First-principles data

Task: estimate the PBEsol result for Ag7In (Fm-3m) (remark: without LO-TO splitting).
Answer: highest optical phonon frequency at Γ 174 cm^-1

Q: What does HSE06 give for Ba3SnS4 (Pmm2) (at 2 GPa)?
A: The cell volume per atom is 29.9 Å3/atom.

Task: estimate the r²SCAN result for Sr2PtO4 (Cmmm) (remark: without LO-TO splitting).
Answer: highest optical phonon frequency at Γ 531 cm^-1

Q: What does PET-OMat-S (machine-learned potential) give for SrCaNi2Zn (Imm2)?
A: The K0 is 48 GPa.

Q: What does PBEsol give for Cu2CdSnS2Se2 (Fmm2) (remark: without LO-TO splitting)?
A: The highest optical phonon frequency at Γ is 307 cm^-1.

Task: estimate the LAK result for SrAl2C2 (P-3m1).
Answer: cell volume per atom 14.2 Å3/atom

Experimentally, PbO2 (β, P42/mnm) at ambient pressure has an optical gap of 1.7 eV.
Q: What does HSE06 give for PbO2 (C2/m) (at 3 GPa)?
A: The calculated Eg is 0.95 eV.

Task: estimate the HISS result for VCu3 (Pm-3m).
Answer: calculated Eg 0.00 eV